Compound & Space group & System & Functional & γ_surf [J/m^2] \\
\hline
(11-20)-oriented trigonal ordered In0.5Al0.5Sb0.5As0.5 surface & P3m1 & 19.7 Å thick & PBE & 0.42 \\
(010)-oriented monoclinic O5TaV surface & P2_1/m & 7.5 Å thick & PBE & 0.47 \\